Simulation summary

silicon (100) surface in the 2×1 reconstruction with one fluorine atom at each end of every dimer, etch step (*Si)2(*SiF)CF + HF(g) → (*Si)2CHF + *SiF2 (HF breaking the C-Si dimer bond; C in place of the reacting Si atom), computational cell spanning 1.18 nm² in the surface plane / r²SCAN+rVV10 / length of the newly formed C–H bond in the product 1.10 Å / length of the newly formed Si–F bond in the product 1.60 Å